Calculated properties

Nb₂WMo₂ (110) surface (space group C2/m), 8.5 Å film
functional: LDA
surface energy γ: 3.39 J m-2